DFT results

Formula & Space group & measured & Theory & Remark & Energy of formation [eV per atom] \\
\hline
ZrSb & Cmcm & - & DFT-LDA & doubtful: it includes the strain energy of another functional's geometry & -0.77 \\
Sr-Mg-Rh compound SrMgRh4 & F-43m & - & PET-OMat-S (machine-learned potential) & - & -0.20 \\
Pb7S5Se2 & P-1 & - & HSE06 hybrid DFT & - & -0.58 \\
Li-Nb-Os-Sn compound LiNbOsSn & F-43m & - & PET-MAD-S 1.6 (machine-learned potential) & - & -0.26 \\
RhPdAs & P-62m & - & HSE06 hybrid DFT & doubtful: it includes the strain energy of another functional's geometry & -0.70 \\
titanium niobium selenide TiNbSe4 & C2/m & - & DFT-LDA & doubtful: it includes the strain energy of another functional's geometry & -0.81 \\
yttrium palladium arsenide YPdAs & Pnma & - & SevenNet-l3i5 (machine-learned potential) & - & -1.22 \\
barium palladium selenide Ba2PdSe & R-3m & - & DFT-LDA & doubtful: it includes the strain energy of another functional's geometry & -1.15 \\
thallium monobromide & P6_3/mmc & TlBr (Pm-3m): formation enthalpy -41.2 kcal/mol (298 K) & PET-OMAD-S (machine-learned potential) & - & -0.86 \\
Ba2Ag3Se2S2 & I4/mmm & - & r2SCAN meta-GGA & - & -1.12 \\
AgSeO3 & P-1 & - & rev-vdW-DF2 & - & -0.55 \\
Rb6BiAsS8 & P-43m & - & r2SCAN meta-GGA & - & -0.98 \\